conversion of HF and Zn(OH)(SH)(H2O)2 to H2S and ZnF(OH)(H2O)2 in an aqueous medium, undissociated solutes at 1 mol L⁻¹ in pure water, no explicit solvent molecules / r2SCAN-D4/SMD//B3LYP-D4 (remark: checked against only a few measurements; the continuum hydrates HF too weakly) / free energy of reaction ΔGr (T = 25 °C): -3.8 kJ mol⁻¹
Mn at the (11-24)[1-100] symmetric tilt grain boundary in hcp Ru, substituting for Ru, 3.1 solute atoms per nm² / DFT-LDA / magnetic moment of the Mn solute: 2.82 μB
β-Si3N4(0001) with NH2 and NH coverages of 6.0 and 6.0 nm⁻², etch step (*N)2(*NH)SiH + HF(g) → (*N)2SiHF···*NH2 (HF adding across the Si-N back bond (to *NH)), periodic slab with a lateral area of 1.50 nm² / HSE06-D3(BJ)//r2SCAN+rVV10 (remark: r2SCAN+rVV10 missed its lab check on barriers; a higher saddle may lie on the way) / ΔE‡ relative to the adsorbed reactants: 1.22 eV
α-cristobalite SiO2(101) with a surface OCH3 density of 4.9 nm⁻², etch step (*O)3Si(OCH3) + HF(g) + HF(g) → (*O)3SiF + CH3OH(g) + HF(g) (HF replacing OCH3, with a second HF as the proton's relay), periodic slab with a lateral area of 1.63 nm² / r2SCAN+rVV10 / E_HOMO (slab, before reaction, vs. vacuum): -6.72 eV / slab LUMO energy vs. vacuum before the reaction step: -0.48 eV / vacuum-referenced energy of the slab's highest occupied state after reaction and desorption of any volatile product: -6.81 eV / lowest unoccupied eigenvalue of the reacted slab, referenced to the vacuum level, with no gas-phase products present: -0.60 eV
bixbyite indium oxide, Zn_In defect, In site surrounded by 6 O atoms averaging 2.19 Å away, m_tot(q = +1) = 2 μB, m_tot(q = 0) = 1 μB / HISS + one-dimensional multiphonon theory with HSE06 coupling (remark: the same atoms are lower as another defect; the carrier changes its orbital on the way; from an extrapolated curve; other routes probably dominate; such values missed their lab check badly, and real capture can be far faster) / direct multiphonon-emission cross section for conduction-band electron capture at 300 K, q = +1: 4e-18 cm²
H-passivated Si(110) surface with one H bonded to each top-layer Si, band of the rock of CH3 bonded to Si (mixed with the antisymmetric Si-C stretch of CH3 bonded to Si; the 2nd highest in wavenumber of 3 such; 2 modes per cell) at the reacting site after the step Si-H* + SiMe3(NMe2) → Si-SiMe3* + HNMe2, lateral cell size 1.3 nm² / GGA-PBEsol (remark: not checked against measurements; the product may have lower forms) / IIR per cell (E ⊥ surface): 0.1 km/mol
Si–Ge bond cleavage in SiH2(GeH3)-GeH3 (a cluster model of SiGe) by F⁻ in aqueous solution, 6 additional explicit water molecules, 1 M etchant, associative mechanism / ωB97M-V/C-PCM//B3LYP-D4 (remark: this method missed its lab check; ωB97M-V's barriers for Ge and SiGe are far above those from measured etch rates) / Δ‡G at 25 °C (greatest increase from the reactants or any preceding local minimum): 67.0 kJ mol⁻¹ / log10 of the pseudo-first-order Eyring rate constant per bond in s⁻¹ at 25 °C and 1 mol/L etchant: 1.0
In-Ga-Zn oxide (amorphous, 1:2:1 metal atomic ratio), O atom (bonded to 1 In, 1 Ga and 1 Zn at 1.78 to 2.02 Å), pristine, quenched model 6 / r²SCAN (remark: such values missed their lab check; a learned potential made the glass) / ¹⁷O quadrupole coupling constant (C_Q): 6.10 MHz / quadrupolar asymmetry parameter ηQ: 0.68
the reaction Al(CH3)2Cl* → Al(CH3)Cl* + CH3* on Al-terminated Al3Ta(110) precovered with 15.1 F per nm², 1.4 nm² cell / harmonic transition-state theory on RPBE//rev-vdW-DF2 (remark: the surface itself rearranges; the layer rearranges into a lower form than its reference; the layer has a lower arrangement that the search missed; the saddle has no imaginary mode on a rigid slab; counts from the reactant's rearranged layer; the search may have missed a lower arrangement of the layer; may include a further rebuilding of the surface; may be too fast, as any rise to the separated fragments isn't counted) / log10(k1/s⁻¹), forward step, T = 200 °C: -13.4 / log10(k1/s⁻¹), forward step, T = 300 °C: -9.1 / log10(k1/s⁻¹), forward step, T = 400 °C: -6.1
intermediate in the aqueous cleavage of the Ge-Ge bond of GeH2(GeH3)-GeH3 (a cluster model of germanium) by OH⁻, 1 further explicit water, etchant at 1 mol/L, direct path with no adduct; at this point: with the bond broken and a new group on the center / B3LYP-D4/C-PCM / d(Ge–Ge) for the bond to the leaving group: 4.177 Å / length of the new Ge-O bond: 1.836 Å / angle between the newly formed bond and the leaving-group bond: 52 deg
Si dangling bond (backed by three O) with B in place of the Si near the interface of SiO2 on Si(001) (model 2), 2.6 Å into the a-SiO2 from interface 1 / HISS (remark: one site in one model; shallow levels aren't counted) / single stable charge state over the full range of EF in the Si gap: 0.00 e
NbAs (niobium arsenide) [I41md, #109], free-standing (112) nanofilm (thickness 0.68 nm), 6 atomic planes, asymmetric terminations, Nb-terminated upper surface with an ordered array of 3.2 N adatoms per nm², 300 K, current parallel to [11-1] / PBEsol on rescaled r2SCAN geometries (remark: not checked against measurements; functionals differ widely on its moments) / ballistic conductance per unit width: 2.28 G₀/nm / ballistic electrical conductance divided by cross-section area: 0.263 ×10¹⁵ S/m² / ballistic conductance per unit area relative to bulk: 8.07 / electrical conductivity normalized to the bulk value for the same constant relaxation time: 4.40 / ballistic conductance ratio G/G_clean (same crystallographic direction): 0.626
amorphous In-Ga-Zn oxide (In:Ga:Zn = 2:1:3), Zn atom (bonded to 4 O and 1 H; to 4 O without the defect; 1.89 Å from the defect) at interstitial H (charge -1; as H on metal; nearest metals Ga at 1.6 Å, Zn at 1.9 Å, Zn at 3.1 Å, In at 3.2 Å and In at 3.3 Å) / LAK on r2SCAN geometries (remark: such values missed their lab check; a learned potential made the glass; usually not the lowest form at this charge; includes a lasting rearrangement of the glass) / ⁶⁷Zn quadrupole coupling C_Q (eQV_zz/h): 13.4 MHz
amorphous TiSi2O6, one HCl molecule, at one cell's bottleneck, in a ring of 2 Ti, 4 Si and 6 O atoms, centred 1.8 Å from the nearest atom of the undisturbed glass, closest contact H to O 2.14 Å / rev-vdW-DF2 on r2SCAN+rVV10 geometries (remark: not checked against measurements; a learned potential made the glass; for the intact gas, which may also react with the glass; counted from a lower form of the glass) / Ea for diffusion (highest transition state on the easiest route through the glass vs. the most stable site): 1.79 eV
intact Al–O bond close to the Al2SiO5/GaN(0001) interface, 1.1 Å into the amorphous Al2SiO5 from interface 2, the N face, (000-1), of GaN against Al2SiO5, total charge 0, reaction: Al-O + H2 → Al-H + H-O / r2SCAN + harmonic transition-state theory (remark: one path at one site in one model; the bonds that change differ from those named; only H's modes are counted, with one too many at the saddle; no tunnelling; not checked against measurements) / factor by which the forward reaction is faster with hydrogen than with deuterium at 125 °C: 0.9 / factor by which the forward reaction is faster with hydrogen than with deuterium at 400 °C: 1.0
interstitial O in amorphous In-Zn oxide (In:Zn = 1:2), at a site where it rests at charge 0 as a peroxide ion, with O bonded to Zn at 1.97 Å, Zn at 2.08 Å, and O bonded to In at 2.13 Å, In at 2.23 Å, Zn at 2.42 Å / HSE (remark: a learned potential made the glass; not checked against measurements, and a related check on crystals missed; the RPA puts such levels lower in energy; one site in one model; includes a lasting rearrangement of the glass) / (0/2−) thermodynamic transition level below the conduction band edge: 0.56 eV
inner-sphere complexation of [GaI(H2O)5]²⁺ with I⁻ in water to give [GaI2(H2O)4]⁺ and H2O / PBE0-D3(BJ)/SMD//B3LYP-D4 with no outer waters (remark: the same calculation in ωB97M-V/SMD missed its lab check; the method's mean absolute error on like measurements is 10.0 log units) / log10 of the complex formation constant at 25 °C: 3.1
Ir in place of one Pt atom 4.6 Å below the Pt(111) surface / rev-vdW-DF2 (remark: this method missed its lab check on pure metals) / substitution energy of Ir for Pt relative to bulk Ir and bulk Pt: 0.20 eV
a-Na2Si2O5, reaction Na-O + NH3 → Na-NH2 + H-O of one molecule with one Na-O bond, one representative site: d(Na–O) = 2.33 Å, attacked Na neighbors 5 O, leaving O neighbors 1 Si + 3 Na, ∠Na–O–X = 94°, 101°, 113° from this bond / PBE0-D3(BJ) on r2SCAN+rVV10 geometries (remark: a learned potential made the glass) / calculated band gap at Γ of the host cell before the molecule is added: 6.00 eV / calculated HOMO–LUMO gap of the reactant-complex cell at Γ: 6.16 eV
diffusion of the Cu self-interstitial along the coincidence interface of Al-terminated θ-CuAl2(001) with Ta-terminated WC-type TaN(0001), surface cell ratio 3:15, misorientation 15°, ε1 = 0.1% and ε2 = -3.7% in TaN / RPBE (remark: the same calculation in r2SCAN missed its lab check; an idealized interface; a path might leave an antisite behind; may depend on the cell's width) / migration energy along [010]: 0.84 eV / migration energy along [-100]: 0.84 eV / excess migration barrier over bulk for the easiest direction: 0.24 eV / migration barrier in the easiest direction minus the bulk's, plus the segregation energy: -1.08 eV
monoclinic ZrO2 [P21/c], N on O's site next to Ta on Zr's site, in its lowest form at each charge / HSE (remark: the supercell may bias an open shell's anisotropy; its two charges lie on unlike sites or axes; not checked against measurements) / (0/-1) charge transition level above the VBM at -1.5% hydrostatic volume change: 5.032 eV / (0/-1) charge transition level above the VBM at +1.5% hydrostatic volume change: 4.938 eV / (0/-1) charge transition level above the VBM at -2% biaxial strain in the (001) plane: 5.145 eV / (0/-1) charge transition level above the VBM at +2% biaxial strain in the (001) plane: 4.861 eV / thermodynamic transition level ε(0/-1) relative to the valence band maximum, uniaxial stress along [100] giving -1% strain: 5.024 eV / thermodynamic transition level ε(0/-1) relative to the valence band maximum, uniaxial stress along [100] giving +1% strain: 4.928 eV
hydrogenated amorphous silicon carbonitride (a-SiCN:H, 21 at.% H, Si46N32C26H28 cell), reaction Si-C + H2 → Si-H + H-C of one molecule with one Si-C bond, one representative site: d(Si–C) = 1.96 Å, attacked Si neighbors 3 N + 1 C, leaving C neighbors 4 Si, ∠Si–C–Si = 111°, 122°, 127° from this bond / transition-state theory on r2SCAN+rVV10 (remark: not checked against measurements; the glass is a bond-switching model; other bonds change too; this glass's gap and easiest reactions may be those of defects; no tunnelling or back reaction) / log10 of the rate constant in s⁻¹ from the pre-reaction complex at 400 °C: -6.1 / common logarithm of the rate per bond in s⁻¹ at sorption equilibrium with 1 bar of gas at 400 °C: -12.7 / log10 of the rate constant in s⁻¹ from the pre-reaction complex at 900 °C: 1.3 / common logarithm of the rate per bond in s⁻¹ at sorption equilibrium with 1 bar of gas at 900 °C: -4.6
Ta3N5 [Cmcm], K on Ta's site, on the 8f site with 6 N neighbours at a mean 2.09 Å / DD-RSH-CAM / nearest-neighbor K-N distance (charge state +4): 2.53 Å / Δr(K) from the lattice site, q = +4: 1.64 Å / nearest-neighbor K-N distance (charge state +3): 2.44 Å / Δr(K) from the lattice site, q = +3: 2.20 Å / nearest-neighbor K-N distance (charge state +2): 2.43 Å / Δr(K) from the lattice site, q = +2: 2.13 Å
amorphous Ga-Zn-O with Ga:Zn = 1:1, Zn atom (bonded to 4 O; 3.80 Å from the defect) at an O vacancy holding one H (charge -1; as H on metal; the missing O was bonded to 1 Ga and 2 Zn; nearest metals Zn at 1.5 Å, Zn at 2.1 Å, Ga at 2.7 Å, Ga at 2.9 Å and Ga at 3.4 Å) / HSE06 on r2SCAN geometries (remark: such values missed their lab check; a learned potential made the glass; metals trap two of the electrons) / ⁶⁷Zn quadrupole coupling C_Q (eQV_zz/h): -18.8 MHz